We ran DFT (r2SCAN) on substitutional Zn on the Al site at the Σ3 (112)[1-10] symmetric tilt grain boundary of CsCl-type NiAl (one segregated atom for every 0.80 nm² of boundary) (remark: not checked against measurements) and found that its ΔW_sep per solute atom (Rice-Wang), solute at the most stable site of either fracture surface, negative for embrittlement is -0.16 eV, its work of separation with solute minus that without, per area (solute at the most stable site of either fracture surface) is -0.03 J/m² and its surface segregation energy from a substitutional site in bulk NiAl, solute at its most stable site on either fracture surface (negative if bound) is -0.36 eV. When P in place of Al at the Al3Sc(111) / TaN(0001) (WC-type, Ta-terminated) coincidence interface (solute coverage 1 atom per 0.87 nm², 1:4 coincidence cell, 0° rotation, TaN strained -1.6% and -1.6%) is calculated with DFT (r2SCAN) (remark: this method missed its lab check; an idealized interface, with no sites tried inside the TaN; the host has moments that may be an artifact; the conductor would break within itself first), the Rice-Wang embrittlement energy per solute atom, signed negative for embrittlers and positive for cohesion enhancers, solute ending up on the TaN fracture surface is -1.38 eV and the solute effect on work of separation, ΔW_sep per unit area, solute on the TaN cleavage surface is -0.25 J/m². When P substituting for Si at the Σ5 (310)[001] symmetric tilt grain boundary in fluorite CoSi2 (one solute atom per 0.89 nm²) is calculated with DFT-PBEsol (remark: not checked against measurements; the fracture surfaces are metastable), the ΔW_sep per solute atom (Rice-Wang), solute at the most stable site of either fracture surface, negative for embrittlement is -0.50 eV. We ran DFT-PBEsol on Re at the Σ13 symmetric tilt grain boundary of bcc Mo with boundary plane (431) and tilt axis [-111] (one segregated atom for every 1.01 nm² of boundary) (remark: only its sign in r2SCAN was checked against measurements) and found that its ΔW_sep per solute atom (Rice-Wang), solute at the most stable site of either fracture surface, negative for embrittlement is 0.24 eV. We ran DFT-PBEsol on Si at the Ir(111)/TiN(111) coincidence interface with Ti-terminated TiN (solute coverage 1 atom per 1.02 nm², 16:13 coincidence cell, 13.9° rotation, TiN strained 0.8% and 0.8%) (remark: the same calculation in r2SCAN missed its lab check; an idealized interface, with no sites tried inside the TiN; the conductor would break within itself first) and found that its Rice-Wang embrittlement energy per solute atom, signed negative for embrittlers and positive for cohesion enhancers, solute ending up on the TiN fracture surface is 0.16 eV. When Ag impurity at the Sigma 11 (113) symmetric tilt boundary about [1-10] in fcc Cu (one segregated atom for every 0.85 nm² of boundary) is calculated with DFT (r2SCAN) (remark: only its sign was checked against measurements), the ΔW_sep per solute atom (Rice-Wang), solute at the most stable site of either fracture surface, negative for embrittlement is -0.51 eV and the work of separation with solute minus that without, per area (solute at the most stable site of either fracture surface) is -0.10 J/m². When Mn at the Σ5 symmetric tilt grain boundary on the (310) plane with [001] tilt axis in fcc Rh (one segregated atom for every 0.91 nm² of boundary) is calculated with DFT (r2SCAN) (remark: only its sign was checked against measurements), the Δ(2γ_int) per solute atom in the Rice-Wang model, solute in the as-cleaved position (negative = embrittling) is -0.12 eV and the change in ideal work of separation per area, solute remaining where cleavage leaves it is -0.02 J/m². When Ta substituting for Rh at the Σ5 (310)[001] symmetric tilt grain boundary in RhAl with the CsCl structure (one segregated atom for every 0.84 nm² of boundary) is calculated with RPBE (remark: not checked against measurements), the ΔW_sep per solute atom (Rice-Wang), solute at the most stable site of either fracture surface, negative for embrittlement is 0.59 eV. We ran RPBE on P substituting for Si at the (103)[010] symmetric tilt grain boundary in C11b WSi2 (one solute atom per 1.00 nm²) (remark: not checked against measurements) and found that its ΔW_sep per solute atom (Rice-Wang), solute at the most stable site of either fracture surface, negative for embrittlement is -0.86 eV. When interstitial O at the tetragonal WSi2(110)/Ti-terminated TiN(111) interface (solute coverage 1 atom per 0.71 nm², 4:9 coincidence cell, 0.2° rotation, TiN strained 1.2% and 0.4%) is calculated with DFT (r2SCAN) (remark: this method missed its lab check; an idealized interface, with no sites tried inside the TiN; the conductor would break within itself first), the Rice-Wang embrittlement energy per solute atom, signed negative for embrittlers and positive for cohesion enhancers, solute ending up on the TiN fracture surface is -3.00 eV and the solute effect on work of separation, ΔW_sep per unit area, solute on the TiN cleavage surface is -0.68 J/m². We ran DFT (r2SCAN) on aluminum at the coincidence-lattice interface of molybdenum (110) with the nitrogen-terminated (111) face of TiN (solute coverage 1 atom per 0.98 nm², 14:13 coincidence cell, 0.8° rotation, TiN strained 0.2% and -2.7%) (remark: this method missed its lab check; an idealized interface, with no sites tried inside the TiN; the fracture surfaces are metastable) and found that its Rice-Wang change in cleavage work per impurity atom (negative when embrittling), impurity left on the Mo side of the cleaved interface is -0.94 eV and its change in ideal work of separation per area, solute remaining on the Mo surface is -0.15 J/m². We ran DFT-PBEsol on O impurity at the coincidence-matched Ir(111)/Ta(110) (bcc) heterointerface (area per solute 0.77 nm², surface cell ratio 6:5, relative rotation 19.5°, residual Ta strain 0.8% / -1.3%) (remark: the same calculation in r2SCAN missed its lab check; an idealized interface, with no sites tried inside the Ta; the conductor would break within itself first) and found that its Rice-Wang change in cleavage work per impurity atom (negative when embrittling), impurity left on the Ta side of the cleaved interface is -1.45 eV. We ran DFT (r2SCAN) on interstitial C at the coincidence interface of RuAl(110) with N-terminated TiN(111) (one solute atom per 1.64 nm², matched at 13:21 surface cells, rotated by 11.3°, TiN strained by 1.7% and -1.2%) (remark: this method missed its lab check; an idealized interface, with no sites tried inside the TiN; the host has moments that may be an artifact) and found that its Rice-Wang embrittlement energy per solute atom, signed negative for embrittlers and positive for cohesion enhancers, solute ending up on the TiN fracture surface is -0.22 eV and its solute effect on work of separation, ΔW_sep per unit area, solute on the TiN cleavage surface is -0.02 J/m². When interfacial Ru at coincident Cu(001)/TiN(001) (solute coverage 1 atom per 0.83 nm², 13:9 coincidence cell, 33.7° rotation, TiN strained 1.5% and 1.5%) is calculated with DFT-PBEsol (remark: the same calculation in r2SCAN missed its lab check; an idealized interface, with no sites tried inside the TiN), the Rice-Wang change in cleavage work per impurity atom (negative when embrittling), impurity left on the Cu side of the cleaved interface is 1.46 eV. We ran RPBE on S substituting for Si at the metastable form of the coincidence interface of Si-terminated NiSi2(111) with O-terminated α-quartz SiO2(0001) (solute coverage 1 atom per 0.88 nm², 7:4 coincidence cell, 19.1° rotation, SiO2 strained 2.4% and 2.4%) (remark: the same calculation in r2SCAN missed its lab check; an idealized interface, with no sites tried inside the SiO2; the partner has distorted; the clean interface may be only metastable; the two sides sheared, so it depends on the coverage; the fracture surfaces are metastable; the conductor would break within itself first; the bare oxygen-rich face may have a lower form) and found that its Rice-Wang embrittlement energy per solute atom, signed negative for embrittlers and positive for cohesion enhancers, solute ending up on the NiSi2 fracture surface is -1.76 eV. We ran RPBE on C at the Cu/TaN coincidence phase boundary, (111) plane of Cu against the N-terminated (0001) plane of WC-type TaN (solute coverage 1 atom per 0.66 nm², 4:3 coincidence cell, 30° rotation, TaN strained -0.6% and -0.6%) (remark: the same calculation in r2SCAN missed its lab check; an idealized interface, with no sites tried inside the TaN; the fracture surfaces are metastable) and found that its Rice-Wang change in cleavage work per impurity atom (negative when embrittling), impurity left on the Cu side of the cleaved interface is 0.13 eV. We ran RPBE on substitutional As on the Si site at the Si-terminated CoSi2(111)/β-Si3N4(0001) coincidence interface (solute coverage 1 atom per 0.49 nm², 4:1 coincidence cell, 0° rotation, Si3N4 strained -1.2% and -1.2%) (remark: the same calculation in r2SCAN missed its lab check; an idealized interface, with no sites tried inside the Si3N4; the fracture surfaces are metastable) and found that its Rice-Wang embrittlement energy per solute atom, signed negative for embrittlers and positive for cohesion enhancers, solute ending up on the CoSi2 fracture surface is -1.31 eV. We ran DFT-PBEsol on B at the Rh/TaN coincidence phase boundary, (111) plane of Rh against the Ta-terminated (0001) plane of WC-type TaN (solute coverage 1 atom per 1.00 nm², 16:13 coincidence cell, 13.9° rotation, TaN strained 1.5% and 1.5%) (remark: the same calculation in r2SCAN missed its lab check; an idealized interface, with no sites tried inside the TaN; the conductor would break within itself first) and found that its Rice-Wang embrittlement energy per solute atom, signed negative for embrittlers and positive for cohesion enhancers, solute ending up on the TaN fracture surface is 0.52 eV. When N at the Σ5 (001) twist grain boundary in fcc Ir (one solute atom per 0.74 nm²) is calculated with DFT (r2SCAN) (remark: only its sign was checked against measurements), the Δ(2γ_int) per solute atom in the Rice-Wang model, solute in the as-cleaved position (negative = embrittling) is -2.11 eV and the change in ideal work of separation per area, solute remaining where cleavage leaves it is -0.46 J/m². We ran DFT-PBEsol on O at the Σ3 (112)[1-10] symmetric tilt grain boundary of bcc W (one segregated atom for every 0.74 nm² of boundary) (remark: only its sign in r2SCAN was checked against measurements) and found that its Δ(2γ_int) per solute atom in the Rice-Wang model, solute in the as-cleaved position (negative = embrittling) is -3.53 eV. We ran DFT-PBEsol on Cl substituting for Co at the coincidence interface of Si-terminated CoSi2(111) with N-terminated wurtzite AlN(000-1) (solute coverage 1 atom per 1.10 nm², 9:13 coincidence cell, 13.9° rotation, AlN strained 0.7% and 0.7%) (remark: the same calculation in r2SCAN missed its lab check; an idealized interface, with no sites tried inside the AlN; the conductor would break within itself first) and found that its Rice-Wang embrittlement energy per solute atom, signed negative for embrittlers and positive for cohesion enhancers, solute ending up on the CoSi2 fracture surface is -2.24 eV. We ran RPBE on MnP-type NiSi with Ru substituted on Si sites at the (110) twin boundary (one segregated atom for every 0.68 nm² of boundary) (remark: not checked against measurements; a lower, rearranged form isn't counted; the fracture surfaces are metastable) and found that its Δ(2γ_int) per solute atom in the Rice-Wang model, solute in the as-cleaved position (negative = embrittling) is -0.48 eV. When S substituting for Si at the coincidence interface of tetragonal WSi2(110) with Si-terminated 3C-SiC(111) (solute coverage 1 atom per 0.71 nm², 4:9 coincidence cell, 0.2° rotation, SiC strained -1.7% and -2.5%) is calculated with RPBE (remark: the same calculation in r2SCAN missed its lab check; an idealized interface, with no sites tried inside the SiC; includes a transfer of charge that parted faces wouldn't have), the Rice-Wang embrittlement energy per solute atom, signed negative for embrittlers and positive for cohesion enhancers, solute ending up on the SiC fracture surface is -1.29 eV. We ran DFT (r2SCAN) on an interstitial H atom at the commensurate interface between the Si-terminated (111) surfaces of CoSi2 and 3C-SiC (solute coverage 1 atom per 1.10 nm², 9:13 coincidence cell, 13.9° rotation, SiC strained 1.5% and 1.5%) (remark: this method missed its lab check; an idealized interface, with no sites tried inside the SiC) and found that its Rice-Wang embrittlement energy per solute atom, signed negative for embrittlers and positive for cohesion enhancers, solute ending up on the CoSi2 fracture surface is -0.36 eV and its solute effect on work of separation, ΔW_sep per unit area, solute on the CoSi2 cleavage surface is -0.05 J/m².